{"formula": "Cu substituting for Al at the Σ5 (310)[001] symmetric tilt grain boundary in θ-CuAl2", "case": "1.1 solute atoms/nm²", "xc": "r2SCAN", "remark": "may include another fault beside the boundary", "shortest Cu–Al interatomic distance [Å]": 2.44, "shortest Cu–Cu interatomic distance [Å]": 2.49, "Bader charge q_B of the Cu impurity [e]": -1.40, "change in grain boundary normal expansion with respect to the clean boundary [Å]": -0.06}